Calculated properties

With DFT (PBEsol), we obtain for U4B3C5 (Pmm2) (+1.2% uniaxial strain along [100]) a density of states within about 0.4 eV of the Fermi level of 1.115 states/eV per atom, an energy relative to the unstrained cell of 1.357 meV/atom and a uniaxial stress, positive in tension of 2.932 GPa.
With r2SCAN+rVV10, we obtain for Hf5CrN6 (C2/m) (remark: not the ground state) a density of states within about 0.4 eV of the Fermi level of 0.327 states/eV per atom, a spin polarisation near the Fermi level of 9.62 % and a largest spin moment on one atom of 2.364 μB.
With vdW-DF, we obtain for copper molybdate (C2/c, no. 15) a density of states within about 0.4 eV of the Fermi level of 0.446 states/eV per atom, a spin polarisation near the Fermi level of -29.71 % and a largest spin moment on one atom of 0.497 μB.
Calculations on BaSrGa6AlIn (Imm2) (+1% biaxial strain in the (010) plane) with DFT (PBEsol) (remark: doubtful) yield a density of states within about 0.4 eV of the Fermi level of 0.298 states/eV per atom and an energy relative to the unstrained cell of 1.008 meV/atom.
Calculations on Ge5 Si2 Sn7 (Cm, no. 8) with DFT (PBEsol) yield a density of states within about 0.4 eV of the Fermi level of 0.084 states/eV per atom.
Calculations on ordered Mg₀.₅Cd₀.₅Te (P3̄m1, no. 164) with DFT (r2SCAN) yield a density of states within about 0.4 eV of the Fermi level of 0.121 states/eV per atom, a shear modulus (Hill average) of 12.41 GPa, a Young's modulus (Hill average) of 34.48 GPa, an elastic constant C11 of 76.61 GPa, an elastic constant C12 of 41.71 GPa and an elastic constant C13 of 33.50 GPa.
With DFT-LDA, we obtain for the W-Co-Pt-Ni compound W₆CoPtNi₄ (Amm2, no. 38) (-1.5% biaxial strain in the (100) plane) a density of states within about 0.4 eV of the Fermi level of 0.788 states/eV per atom.
Calculations on the Nb-Mo-Co compound NbMoCo (Cm, no. 8) with hybrid DFT (HSE06) yield a density of states within about 0.4 eV of the Fermi level of 0.622 states/eV per atom.
Calculations on the Co-Ag-Cu compound Co₂AgCu (Cm, no. 8) with DFT (PBEsol) yield a density of states within about 0.4 eV of the Fermi level of 0.829 states/eV per atom, a spin polarisation near the Fermi level of -54.07 %, a largest spin moment on one atom of 1.613 μB and an energy relative to the P4mm order of 6.402 meV/atom.
With WC, we obtain for NbPdSi (Pnma) a density of states within about 0.4 eV of the Fermi level of 0.573 states/eV per atom.
With DFT (r2SCAN), we obtain for calcium iridium sulfide (Ca₅Ir₃S₁₂) (P6̄2m, no. 189) (+1.6% uniaxial strain along [1-100]) a density of states within about 0.4 eV of the Fermi level of 0.652 states/eV per atom, an energy relative to the unstrained cell of 0.400 meV/atom and a uniaxial stress, positive in tension of 0.431 GPa.
With DFT (PBEsol), we obtain for ZrNbPd12Sb2 (I4/mmm) (+1.6% uniaxial strain along [100]) a density of states within about 0.4 eV of the Fermi level of 0.491 states/eV per atom, an energy relative to the unstrained cell of 1.617 meV/atom and a uniaxial stress, positive in tension of 2.164 GPa.
With vdW-DF, we obtain for MnAl12 (Im-3) a density of states within about 0.4 eV of the Fermi level of 0.290 states/eV per atom.
With rVV10, we obtain for S1 Se1 U1 (Pnma, no. 62) (+1% uniaxial strain along [100]) a density of states within about 0.4 eV of the Fermi level of 1.402 states/eV per atom, a spin polarisation near the Fermi level of 96.96 % and a largest spin moment on one atom of 1.919 μB.
With r2SCAN-L, we obtain for barium copper gold arsenide (Ba₂CuAuAs₂) (C2/m, no. 12) (+2.25% shear strain between [010] and [100]) a density of states within about 0.4 eV of the Fermi level of 0.152 states/eV per atom.
Calculations on FeCoSi (Pnma) (at 5 GPa) with DFT (PBEsol) yield a density of states within about 0.4 eV of the Fermi level of 1.153 states/eV per atom, a spin polarisation near the Fermi level of -14.44 % and a largest spin moment on one atom of 0.495 μB.
With DFT (PBEsol), we obtain for the Au-Pd-In compound Au₇Pd₂In₂ (Immm, no. 71) a density of states within about 0.4 eV of the Fermi level of 0.317 states/eV per atom.
With WC, we obtain for Cu4Hg2SnGeO8 (Amm2) a density of states within about 0.4 eV of the Fermi level of 0.419 states/eV per atom.
With SOGGA, we obtain for manganese aluminum germanide (Mn₆Al₅Ge) (Cmmm, no. 65) a density of states within about 0.4 eV of the Fermi level of 0.920 states/eV per atom, a spin polarisation near the Fermi level of -72.54 % and a largest spin moment on one atom of 1.943 μB.
With DFT (r2SCAN), we obtain for ordered Hf₂Fe₂IrRhAl₀.₅In₁.₅ (Fmm2, no. 42) a density of states within about 0.4 eV of the Fermi level of 0.280 states/eV per atom.
Calculations on As1 S1 Sc4 Se1 Te1 (Imma, no. 74) (Imma order with 50% unlike pairs) with BEEF-vdW yield a density of states within about 0.4 eV of the Fermi level of 0.511 states/eV per atom and an energy relative to the P2/m order of 1.029 meV/atom.
Calculations on C1 Ge2 Sn3 (P4̄m2, no. 115) (+0.75% uniaxial strain along [001]) with DFT (PBEsol) yield a density of states within about 0.4 eV of the Fermi level of 0.172 states/eV per atom, an energy relative to the unstrained cell of 0.219 meV/atom and a uniaxial stress, positive in tension of 0.514 GPa.
Calculations on iron nickel silicide (Fe₅Ni₄Si₃) (Imm2, no. 44) (Imm2 order with 83% unlike pairs) with DFT (r2SCAN) yield a density of states within about 0.4 eV of the Fermi level of 0.738 states/eV per atom, a spin polarisation near the Fermi level of -44.76 % and a largest spin moment on one atom of 2.161 μB.
Calculations on the V-Ru compound V₁₀Ru (C2/m, no. 12) with DFT (r2SCAN) yield a density of states within about 0.4 eV of the Fermi level of 1.242 states/eV per atom.
Calculations on barium tantalum chromium oxide (Ba₃Ta₂CrO₉) (P3̄m1, no. 164) with r2SCAN-L yield a density of states within about 0.4 eV of the Fermi level of 0.148 states/eV per atom, a spin polarisation near the Fermi level of -71.83 % and a largest spin moment on one atom of 2.365 μB.
With TM, we obtain for Sr3Ag2Zn2P4 (P-3m1) (+2.4% biaxial strain in the (10-10) plane, other dimensions held) a density of states within about 0.4 eV of the Fermi level of 0.090 states/eV per atom.
With DFT (PBEsol), we obtain for iron aluminum germanide (Fe₂AlGe) (Fmm2, no. 42) (spins alternating (001) planes) a density of states within about 0.4 eV of the Fermi level of 0.898 states/eV per atom, a largest spin moment on one atom of 0.083 μB and an energy relative to the ferromagnetic start of 0.00 meV per Fe atom.
With DFT (r2SCAN), we obtain for ordered W₁.₅Mo₀.₅CuGa₅ (P4/mmm, no. 123) a density of states within about 0.4 eV of the Fermi level of 0.168 states/eV per atom.
With DFT (r2SCAN), we obtain for yttrium antimonide (YSb₂) (P4/nmm, no. 129) a density of states within about 0.4 eV of the Fermi level of 0.534 states/eV per atom.
With DFT (r2SCAN), we obtain for C4 Ge2 Hf3 Sn3 (Pmm2, no. 25) a density of states within about 0.4 eV of the Fermi level of 0.257 states/eV per atom.
With DFT (PBEsol), we obtain for As2 Bi3 Sb1 Y6 (C2/m, no. 12) (-4.5% uniaxial strain along [100], other dimensions held) a density of states within about 0.4 eV of the Fermi level of 0.185 states/eV per atom, an energy relative to the unstrained cell of 32.77 meV/atom and a uniaxial stress, positive in tension of -9.009 GPa.
With vdW-DF-C09, we obtain for Pt3Ir2CuAl6 (Cmmm) a density of states within about 0.4 eV of the Fermi level of 0.264 states/eV per atom.